a carbon dangling bond back-bonded to three silicon atoms near the interface of SiO₂ on the polar basal faces of 4H-SiC (model #4) (0.8 Å into the 4H-SiC from interface 2, the C face, (000-1), of 4H-SiC against SiO2, total charge 0, reaction: C• + H2 → C-H + H) was studied in RPBE (remark: one path at one site in one model; the reactants have a lower arrangement; the same calculation in HSE06 missed its lab check), where its initial-state energy relative to the isolated neutral dangling bond and gas-phase H₂ equals 1.27 eV.